Calculated properties

compound  space group  system  theory  remark  result
monoclinic HfO2  P2_1/c  Br incorporated on the O sublattice, charge +1, on the O site with 3 Hf at 2.04 to 2.14 Å, atom: Hf with 6 O at 2.03 to 2.23 Å and 1 Br at 2.69 Å, 2.7 Å from the defect  PBEsol ΔSCF on r2SCAN geometries  such values missed their lab check, which had only other elements; the frozen core may make Hf's shifts 10 to 20% too large  binding-energy shift of the Hf 4f photoemission peak from its position in the defect-free material 0.36 eV
a-HfO2 on a-Al2O3  -  Hf atom (bonded to 6 O at 1.93 to 2.79 Å; 2.5 Å from the defect's centre; 1.1 Å into the amorphous HfO2 from the interface) at an O vacancy (charge +2; 1.0 Å into the amorphous Al2O3 from the interface) in a stack  PBEsol ΔSCF on HSE06 geometries  atoms' shifts narrowly missed their lab check; one small model of the interface; includes a wider rearrangement of the stack; the frozen core made Hf's shifts 21% too large in test molecules  Hf 4f chemical shift relative to the same atom in the absence of the defect 0.35 eV; initial-state contribution to the Hf 4f core-level shift relative to the same atom without the defect 0.37 eV; contribution of final-state screening to the hafnium 4f XPS shift compared with the same atom without the defect -0.02 eV
bixbyite In2O3  -  complex of Hf incorporated on the In sublattice and the O self-interstitial, charge -1, on the In site with 6 O at 2.13 to 2.23 Å, atom: Hf with 7 O at 2.02 to 2.34 Å, part of the defect  HSE06 ΔSCF on r2SCAN geometries  such values missed their lab check, which had only other elements; the frozen core may make Hf's shifts 10 to 20% too large  Hf 4f core-level shift with respect to Hf_In in the +1 charge state -1.13 eV
HfZrO4  Pc  vacancy of Hf, polar orthorhombic phase, Hf and Zr in alternate (001) planes, charge -2, atom: Hf with 6 O at 2.01 to 2.22 Å, 3.9 Å from the defect  r2SCAN ΔSCF  such values missed their lab check, which had only other elements; the frozen core may make Hf's shifts 10 to 20% too large  binding-energy shift of the Hf 4f photoemission peak from its position in the defect-free material -0.15 eV; Hf 4f initial-state CLS vs. defect-free bulk -0.15 eV; ΔEB(Hf 4f) due to final-state effects (vs. the pristine host) 0.00 eV
(100)-oriented orthorhombic Hf0.5Zr0.5O2 on amorphous SiO2  -  Hf atom (bonded to 6 O at 2.07 to 2.32 Å; 1.9 Å from the defect's centre; 1.4 Å into the orthorhombic Hf0.5Zr0.5O2 from the interface) at an O vacancy (charge 0; 0.4 Å into the orthorhombic Hf0.5Zr0.5O2 from the interface) in a stack  r2SCAN ΔSCF on HSE06 geometries  atoms' shifts narrowly missed their lab check; one small model of the interface; the alloy is an ordered stand-in; the frozen core made Hf's shifts 21% too large in test molecules  Hf 4f chemical shift relative to the same atom in the absence of the defect -0.65 eV
m-phase HfO2(001) on an amorphous SiO2 layer  -  Hf atom (bonded to 6 O at 2.03 to 2.25 Å and 1 H at 2.04 Å; bonded to the added H; 1.0 Å into the monoclinic HfO2 from the interface) at an O vacancy with added 2 H (charge 0; 0.3 Å into the amorphous SiO2 from the interface) in a stack  HSE06 ΔSCF  atoms' shifts narrowly missed their lab check; one small model of the interface; atoms move off their sites; the frozen core made Hf's shifts 21% too large in test molecules  Hf 4f chemical shift relative to the same atom in the absence of the defect -0.38 eV
TiN(001)/a-HfO2/TiN(001) (+5.2 O/nm²)  -  Hf atom (bonded to 6 O at 1.97 to 2.33 Å and 1 N at 2.54 Å; 2.5 Å into the amorphous HfO2 from the electrode's outer plane) in a stack  r2SCAN ΔSCF  atoms' shifts narrowly missed their lab check; one small model of the interface; the stack has a lower, rebuilt form; the shift's zero is unsure by a few tenths of an eV; the frozen core made Hf's shifts 21% too large in test molecules  core-level shift (CLS) of Hf 4f from its mean binding energy in amorphous HfO2 between 3 and 5.5 Å from the metal -0.41 eV
HfO2-covered GaAs(110)  -  Hf atom (bonded to 7 O at 2.06 to 2.27 Å; 5.2 Å into the amorphous HfO2 from the interface) in a stack  HSE06 ΔSCF  atoms' shifts narrowly missed their lab check; one small model of the interface; the frozen core made Hf's shifts 21% too large in test molecules  Hf 4f binding energy shift relative to the average inside the amorphous HfO2 0.17 eV
a-HfO2 with Pt(111) top and bottom electrodes  -  Hf atom (bonded to 7 O at 2.07 to 2.37 Å; 5.5 Å into the amorphous HfO2 from the electrode's outer plane) in a stack  PBEsol ΔSCF on r2SCAN geometries  atoms' shifts narrowly missed their lab check; one small model of the interface; the stack has a lower, rebuilt form; the shift's zero is unsure by a few tenths of an eV; the frozen core made Hf's shifts 21% too large in test molecules  core-level shift (CLS) of Hf 4f from its mean binding energy in amorphous HfO2 between 3 and 5.5 Å from the metal 0.20 eV; Hf 4f core-level shift in the initial-state approximation with respect to the mean line in the amorphous HfO2 between 3 and 5.5 Å from the metal 0.20 eV; final-state term of ΔEB(Hf 4f) relative to the mean line 3–5.5 Å from the metal in a-HfO2 0.00 eV
a-HfO2 on a-InGaZn4O7  -  Hf atom (bonded to 7 O at 2.05 to 2.31 Å; 0.5 Å into the amorphous HfO2 from the interface) in a stack  PBEsol ΔSCF on HSE06 geometries  atoms' shifts narrowly missed their lab check; one small model of the interface; the frozen core made Hf's shifts 21% too large in test molecules  Hf 4f binding energy shift relative to the average inside the amorphous HfO2 -0.25 eV; Hf 4f BE shift due to initial-state effects, relative to the average BE inside the a-HfO2 layer -0.23 eV; final-state screening component of the Hf 4f XPS shift from the mean line in the bulk-like region of the amorphous HfO2 -0.02 eV